Computed values

With MACE-MPA-0 (machine-learned potential), we obtain for the hexagonal TaSn$_2$(0001) surface (space group P6$_2$22, #180) (film thickness 4.9 Å) a surface energy of 0.98 J/m^2.